Simulation summary

formula; symmetry; case; theory; result
NbTaAsP; Imm2, No. 44; -; LDA; "mean density of states in a window of roughly ±0.2 eV centred on E_F 0.163 states/eV per atom; average band velocity magnitude at E_F 3.291 10⁵ m/s"
manganous bromide; -; two-dimensional (2D) nanosheet, +1% biaxial strain in its plane; r2SCAN0; ionisation energy 8.12 eV